Simulation summary

## orthorhombic VCr₂Ga [Ama2, No. 40]
r²SCAN results
resistivity times mean free path along worst axis: 27.5 ×10⁻¹⁶ Ω m²
spin polarisation of current: 26 %

## tetragonal MgAg₂Al [P4/mmm, No. 123]
r²SCAN results
resistivity times mean free path along worst axis: 14.8 ×10⁻¹⁶ Ω m²

## trigonal Sc₂Ru₃Sn [P3̄m1, No. 164]
r²SCAN results
resistivity times mean free path along worst axis: 12.3 ×10⁻¹⁶ Ω m²

## tetragonal Np₂AuSb₄ [P4̄m2, No. 115]
r²SCAN+rVV10 results
resistivity times mean free path along worst axis: 55.2 ×10⁻¹⁶ Ω m²